Computed values

r2SCAN+rVV10 run on (2×1)-reconstructed Si(001) with all other surface sites left bare, band of the Ge-Cl stretch of Cl bonded to Ge (one mode per cell) at the reacting site before the step H* + Cl* → HCl(g) (at the two atoms of one dimer (Si-H and Ge-Cl)), supercell cross-section 2.4 nm² finished: ⟨d⟩ of the stretching bonds = 2.188 Å, longitudinal Cartesian force constant between the bonded atoms = 11.4 eV/Å²
DFT-PBEsol run on α-cristobalite SiO2(101) with 4.9 single silanols per nm², band of the O-H stretch of weakly hydrogen-bonded OH bonded to Si (3 modes per cell) at the reacting site before the step O-H* + Si(nPr)(OMe)3 → O-Si(nPr)(OMe)2* + MeOH, 1.6 nm² cell finished: ⟨d⟩ of the stretching bonds = 0.985 Å
rev-vdW-DF2 run on (0001) face of beta-Si3N4 carrying 6.0 NH2 sites and 6.0 NH sites per nm², band of the symmetric N-H stretch of NH2 bonded to Si (2 modes per cell) at the reacting site after the step N-H* + Hf(NEtMe)4 → N-Hf(NEtMe)3* + HNEtMe, supercell cross-section 1.5 nm² (remark: the product may have lower forms) finished: ⟨d⟩ of the stretching bonds = 1.022 Å